Computed values

At the DFT-PBEsol level, Ta at the Σ11 (332)[1-10] symmetric tilt grain boundary in fcc Cu (one solute atom per 1.20 nm²) (remark: the same calculation in r2SCAN missed its lab check) shows a min E_seg vs. substitutional solute in bulk Cu (E_seg < 0: segregation favored) of -0.45 eV.
According to r²SCAN+rVV10, Zr(NMe2)4 adsorbed on Si0.5Ge0.5(100)-(2×1), with one Cl on each dimer atom (adsorbed without dissociation, 0.82/nm²) (remark: not checked against measurements; the gap nearly closes, so it's sensitive to the cell and method; one random arrangement of the alloy; at best metastable, as a reacted form is lower in r2SCAN+rVV10) has an energy of adsorption, negative when adsorption is favorable of -0.64 eV.
At the LAK on r²SCAN geometries level, a Ga atom (bonded to 4 O at 1.79 to 1.89 Å) in gallium zinc oxide (amorphous, 1 Ga per 2 Zn) (melt-quench model no. 6, without defects) (remark: such values missed their lab check; a learned potential made the glass; the sign means little, as η is near 1) shows a ⁷¹Ga quadrupole coupling constant (C_Q) of -18.3 MHz.
At the LAK on r²SCAN geometries level, an O atom (bonded to 3 Ga at 1.86 to 1.92 Å) in gallium zinc oxide (amorphous, 1 Ga per 1 Zn) (melt-quench model no. 6, without defects) (remark: such values missed their lab check; a learned potential made the glass) shows a NQCC C_Q for ¹⁷O of 5.21 MHz.
At the DFT (r2SCAN) level, substitutional Ti on the In site at the In-core 30° Shockley partial in cubic indium phosphide (InP) (F-43m) (Burgers vector 1/6⟨112⟩, line along ⟨110⟩, glide plane (111), core structure: glide set, with its core atoms paired along the line, one defect per 16.7 Å of line) (remark: not checked against measurements) shows an ε(+1/0) − E_VBM,bulk at the core of 0.90 eV and a (+1/0) transition level above the bulk valence band maximum for the defect in bulk material of 0.66 eV.
According to harmonic transition-state theory on optB88-vdW//rev-vdW-DF2, the splitting of surface-bound SiCl2I2 into surface-bound SiCl2I and one iodine adatom on the nickel/silicon-terminated (010) face of NiSi (b the shortest axis, c the longest) (remark: the same calculation in rev-vdW-DF2 missed its lab check on barriers) has a log10 k_fwd (s⁻¹) at 200 °C of 11.0, a log10 k_fwd (s⁻¹) at 300 °C of 11.3, a log10 k_fwd (s⁻¹) at 400 °C of 11.5, a log10 of the site-normalized backward rate constant in s⁻¹ at unit coverages, 300 °C of -1.1 and a log10 of the reaction probability per incident gas molecule at 300 °C of 0.0.
According to PBEsol on HSE06 geometries, a Hg_{Ga} center in gallium phosphide (GaP) (charge 0, spin 1/2, about Cs symmetry, nucleus: Hg with 4 P at 2.47 to 2.54 Å, part of the defect, 2.54 Å from the atom with the most spin) (remark: probably depends on the cell's size; sensitive to the k-mesh; the isotropic part lacks core polarization) has a ¹⁹⁹Hg isotropic hyperfine coupling constant A_iso of -106 MHz and an anisotropic ¹⁹⁹Hg hyperfine constant b (A∥ = a + 2b) of 39.3 MHz.
According to rev-vdW-DF2, the reaction chd* → cyclo[CH2CHCHCHCHCH]* + H* on Ir(111) precovered with 1.9 (Cp) per nm² (1.61 nm² cell, chd: 1,3-cyclohexadiene) (remark: this method missed its lab check on clean surfaces' barriers; the layer has a lower arrangement that the search missed; any barrier to entering the layer is left out) has an energy of the activated complex relative to the reactant in the gas phase of -1.55 eV.
At the r²SCAN ΔSCF on r²SCAN+rVV10 geometries level, a Ru atom (bonded to 4 O, and to As of the surface) of intact adsorbed RuO4 on clean (110)-oriented GaAs surface (surface concentration Γ = 0.74 nm⁻²) (remark: its lab check passed, but had no case like this; partly dissociated, with a bond stretched by over 18%; its calibration, in a metal, may not carry over; a bond of the surface opens; less sure, as electrons probably drifted into a level that the hole pulls down; functionals disagree widely; less sure for a transition metal in a compound) shows a Ru 3d5/2 binding energy (referenced to the vacuum level of the adsorbate-free surface, calibrated to one measured line) of 288.38 eV.
At the HSE06-D3(BJ)//r²SCAN+rVV10 level, the etch step *ZrF4 + HCl(g) → *ZrF4-Cl + H (on 1 O), where Cl is shared with Zr (HCl splitting its H-Cl bond) on ZrO2(-111) (monoclinic), fluorinated, 18.0 F per nm² (initial-state d(Zr–O) = 1.97, 1.99, 2.24 Å, d(Zr–F) = 2.02, 2.07, 2.16, 2.36 Å, 1.33 nm² surface cell) (remark: the product is barely a minimum; the surface is metastable, as it has a lower form) shows a calculated band gap of the thin slab with adsorbed products, including surface states of 4.77 eV.
At the DFT (r2SCAN) level, an O atom (bonded to 3 Zn; to 1 In and 3 Zn without the defect; 3.39 Å from the defect) at an O vacancy with two H 4.3 Å away (charge 0; as two H on metals; the missing O was bonded to 4 In; the metals nearest to the vacant site are In at 2.2 Å, In at 2.7 Å, In at 2.7 Å, In at 2.9 Å and Zn at 3.0 Å) in amorphous In-Zn oxide (In:Zn = 1:2) (remark: such values missed their lab check; a learned potential made the glass; includes a lasting rearrangement of the glass) shows a NQCC C_Q for ¹⁷O of 4.59 MHz and a quadrupolar asymmetry of 0.39.
According to harmonic transition-state theory on RPBE//rev-vdW-DF2, Si3H8* → SiH3SiH2* + SiH3* on Si-terminated TaSi2(10-12) with 7.9 CH3 nm⁻² preadsorbed (surface cell area 1.53 nm²) (remark: the surface itself rearranges; the layer rearranges into a lower form than its reference; an adsorbed state may be short-lived; it may split as it lands; the layer has a lower arrangement that the search missed; counts from the reactant's rearranged layer; the top may be too high, as its layer is in a higher form than the reactant's; further bonds break past the saddle; the reactant is unbound in this method, so this means little) has a log10 k_fwd (s⁻¹) at 200 °C of -13.5, a log10 k_fwd (s⁻¹) at 300 °C of -9.4 and a log10 k_fwd (s⁻¹) at 400 °C of -6.6.
At the RPBE//rev-vdW-DF2 level, the reaction SiCl* → Cl* + Si* on Ru/Si-terminated CsCl-type RuSi(110) precovered with 6.2 P per nm² (surface cell area 0.97 nm²) (remark: not checked against measurements; the surface itself rearranges) shows a reaction energy with each species adsorbed separately of 0.82 eV.
At the r²SCAN+rVV10 level, Pca2₁ ZrO2 with Y on 6.25% and Mo on 3.12% of the cation sites (unstressed, one Zr29Y2MoO64 SQS, uniform polarization inversion, SA-type oxygen displacement across the cation planes, Pbcm structure on the path) shows a transition-state cell volume normalised by the number of cation sites of 33.28 Å3 and a calculated E_gap (at the transition state) of 2.26 eV.
At the DFT (r2SCAN) level, a Zn atom (bonded to 3 O; to 4 O without the defect; 2.00 Å from the defect) at an O vacancy (charge 0; the missing O was bonded to 2 Ga and 1 Zn; nearest metals Ga at 1.5 Å, Ga at 1.7 Å, Zn at 2.0 Å, Zn at 3.5 Å and Ga at 3.6 Å) in amorphous In-Ga-Zn oxide (In:Ga:Zn = 1:1:2) (remark: such values missed their lab check; a learned potential made the glass) shows a ⁶⁷Zn C_Q of 26.4 MHz and a quadrupolar asymmetry of 0.27.
According to r²SCAN molecular dynamics, one impact of a neutral 35 eV Ar atom on clean β-Si3N4 (0001) surface after reconstruction (normal incidence, impact line 1.78 Å from a N atom 0.8 Å below the top and 0.46 Å from a Si atom 1.9 Å below the top, slab at 0 K) (remark: one trajectory, not a mean) has a kinetic energy of the remaining atoms at the end of the simulation (227 fs) of 7.62 eV, a ΔE_pot at end of run (227 fs) of 6.36 eV and an energy extracted by the damping forces emulating the rest of the solid over the whole 227 fs run of 17.33 eV.
According to transition-state theory on RPBE//r²SCAN+rVV10, the etch step (*NH)(*O)2SiF + HF(g) + H2O(g) → (*NH)(*O)SiF2 + *OH + H2O(g) (HF breaking the Si-O back bond, with H2O as the proton's relay; NH in place of one of the site's O neighbours) on α-cristobalite SiO2(101) surface with 4.9 single silanols/nm² (1.63 nm² surface cell) (remark: r2SCAN+rVV10 missed its lab check on barriers; this method's largest rise lies between other states) has a common logarithm of the rate coefficient in s⁻¹ for crossing the barrier from the adsorbed state at 25 °C of -14.6, a common logarithm of the rate coefficient in s⁻¹ for crossing the barrier from the adsorbed state at 250 °C of -3.5 and a common logarithm of the rate coefficient in s⁻¹ for crossing the barrier from the adsorbed state at 600 °C of 2.5.
According to HSE06 ΔSCF on r²SCAN+rVV10 geometries, a surface Al atom (bonded to 5 O; 3.0 Å below the adsorbate-free surface's top heavy atom) beside reacted InMe3 (split into C2H6In (on O) and CH3 (on Al)) on clean surface of Al2O3 in the amorphous phase (surface concentration Γ = 0.90 nm⁻²) (remark: its lab check passed, but had no case like this; one small patch, and a learned potential made the glass; its calibration, in a metal, may not carry over; other products may be lower) has an Al 2p3/2 binding energy (referenced to the vacuum level of the adsorbate-free surface, calibrated to one measured line) of 80.01 eV.
At the r²SCAN + defect scattering theory level, N at a vacancy of Pd near Pd on Al's site in trigonal Pd2Al3 (P-3m1) (single substitution at one Al site, Wyckoff 2d) (remark: not checked against measurements) shows an average residual resistivity per at.% over crystal directions, dilute limit of 35.4 μΩ cm per at.%, an a-axis residual resistivity per atomic percent in the dilute limit of 29.2 μΩ cm per at.% and a Δρ0,c per at.% in the dilute limit of 48.0 μΩ cm per at.%.
At the HISS level, vacant N site near the boundary between Al2SiO5 and GaN(0001) (4.1 Å into the GaN from interface 1, the Ga face, (0001), of GaN against Al2SiO5, total charge +1, reaction: the N vacancy + H2 → 2 H on its cations) (remark: one path at one site in one model; the H2 is bound to the site; more than one step, with one saddle converged; not checked against measurements) shows an Ea,rev of 2.04 eV.
At the DD-r²SCAN level, Ge on La's site next to N on O's site in hexagonal La2O3 (P-3m1) (in its lowest form at each charge) (remark: not checked against measurements) shows a relaxation volume in charge state 0 of -1.4 Å3, a dE_f/dε for biaxial strain in the (001) plane, tension positive, q = 0 of 181 meV/% and a strain derivative of the defect formation energy under uniaxial tension along [100], charge state 0 of 35 meV/%.
At the rev-vdW-DF2 level, the SiH2I2* → SiH2I* + I* step on Ni-terminated δ-Ni2Si(100), indexed with b < a < c, at an Cl precoverage of 5.7 nm⁻² (surface cell area 1.05 nm²) (remark: not checked against measurements; an adsorbed state may be short-lived; it may split as it lands) shows a reaction energy with each species adsorbed separately of -1.25 eV.
According to r²SCAN+rVV10//rev-vdW-DF2, the reaction MoF5* → MoF4* + F* on Mo/Si-terminated tetragonal MoSi2(110) (remark: this method puts whole depositions too far uphill) has a reaction energy with each species adsorbed separately of -0.61 eV.
According to PBEsol on rescaled r²SCAN geometries, a freestanding (010) thin film (t = 0.77 nm) of orthorhombic rhodium silicide (RhSi) (Pnma) (conduction along [100] at 300 K, 5 atomic planes thick) (remark: not checked against measurements; functionals differ widely on its moments) has a width-normalized ballistic conductance at ΔEF = -0.2 eV of 3.42 G₀/nm, a width-normalized ballistic conductance at ΔEF = -0.1 eV of 4.15 G₀/nm, a width-normalized ballistic conductance at ΔEF = +0.1 eV of 2.97 G₀/nm and a width-normalized ballistic conductance at ΔEF = +0.2 eV of 3.04 G₀/nm.
According to r²SCAN+rVV10//rev-vdW-DF2, Si3H8(a) → SiH3SiH2SiH2(a) + H(a) on Si-terminated t-WSi2(112) predosed to a coverage of 14.5 F atoms/nm² (surface cell area 1.24 nm²) (remark: the same calculation in rev-vdW-DF2 missed its lab check on clean surfaces' barriers; the surface itself rearranges; the layer rearranges into a lower form than its reference; the layer has a lower arrangement that the search missed; counts from the reactant's rearranged layer; the top may be too high, as its layer is in a higher form than the reactant's; may include a further rebuilding of the surface) has an activation barrier relative to the adsorbed reactant of 1.64 eV.
According to ωB97M-V//ωB97X-D3(BJ), the gas-phase protolysis In(CH3)3 + HBr → In(CH3)2Br + CH4 has a ΔrH(298 K) of -178.2 kJ mol⁻¹, a ΔG of reaction at 100 °C and 1 bar of -171.6 kJ mol⁻¹, a ΔG of reaction at 200 °C and 1 bar of -169.8 kJ mol⁻¹, a ΔG of reaction at 300 °C and 1 bar of -167.8 kJ mol⁻¹ and a ΔG of reaction at 400 °C and 1 bar of -165.7 kJ mol⁻¹.
According to HSE06 on r²SCAN geometries, heavily manganese-doped SiGe (F-43m, 1.5×10²¹ dopant atoms/cm³ on 6.25% of the silicon sites) (ordered-alloy model without spin-orbit coupling, periodic arrangement of neutral dopant atoms, undoped bulk r2SCAN cell dimensions) (remark: not checked against measurements; its carriers are neither clearly free nor bound; the valence band edge is ill-defined) has a mean energy of the lowest Mn d minority-channel level in the conduction band above the VB edge of 2.19 eV, a lower band edge of the lowest minority-channel Mn d resonance in the conduction band with respect to the VBM of 2.05 eV, an E_top − E_VBM of the lowest minority-spin Mn d resonance in the conduction band of 2.32 eV, a lowest minority-spin CB Mn d level occupation of 0.0 % and a percentage of the lowest minority-spin Mn d level in the conduction band residing on Mn of 50 %.
According to r²SCAN on HSE06 geometries, the N_{O}–V_{In} center in bixbyite indium oxide (charge +1, spin 1/2, on the In site with 6 O at a mean 2.19 Å, about C1 symmetry, nucleus: N with 2 O at 1.36 to 1.37 Å, part of the defect and with the most spin) (remark: this charge is never the stable one; in a test radical the isotropic part was over 25% off the all-electron value) has an a_iso(¹⁴N) of 67.2 MHz and a dipolar hyperfine coupling T of ¹⁴N (A∥ = A_iso + 2T) of 43.6 MHz.
According to DFT (r2SCAN), a W_{Hf} center in orthorhombic hafnium oxide (HfO2) (Pca2_1) (spin magnetic moments of 1 and 0 μB in charge states -5 and -6, respectively) (remark: one charge is never the lowest (negative U); the same atoms are lower as another defect; an unsure charge correction; one charge would lose its carrier to a band; such barriers missed their lab check, and real ones can be far lower) has a classical barrier for electron capture at charge state -5 (configuration-coordinate diagram) of 0.42 eV and a ΔEb for e⁻ capture (Marcus), initial charge state -5 of 0.28 eV.
According to r²SCAN+rVV10, non-polar orthorhombic (Pbcn) HfO2 with Y on 12.5% of the cation sites and Mo on 6.25% of the cation sites (stress-free, one quasi-random Hf26Y4Mo2O64 cell) (remark: not checked against measurements) has a smallest pseudocubic lattice constant of 4.956 Å, an intermediate pseudocubic lattice parameter of 5.207 Å and a pseudocubic long-axis length of 5.710 Å.
According to B2GP-PLYP-D3(BJ)//ωB97X-D3(BJ), the gas-phase dissociative electron attachment e⁻ + BMe2(SiMe3) → BMe2 + SiMe3⁻ (remark: not checked against measurements) has a thermochemical onset at 0 K of 2.79 eV.
At the r²SCAN on HSE06 geometries level, the Mn_{Ga}–P_{N} center in gallium nitride (GaN) (charge +2, spin 1, about C3v symmetry, nucleus: Ga with 4 N at 1.92 to 2.04 Å, 3.25 Å from the atom with the most spin, mean of 6 alike) shows a ⁶⁹Ga quadrupolar coupling constant CQ of 27.3 MHz and a spin-up minus spin-down electron count in the atom's Voronoi cell of 0.006 electrons.